At the DFT-PBEsol level, LaLuO3 (P21/m) (+2% biaxial strain in the (001) plane, other dimensions held) shows a computed minimum direct energy gap of 4.162 eV. Measurements on unstrained LaLuO3 (perovskite, Pnma) find an optical gap of 5.6 eV.
At the r2SCAN+D3(BJ) level, In₄Ga₄S₃Se₅ (No. 156) shows a computed band-gap energy of 0.98 eV.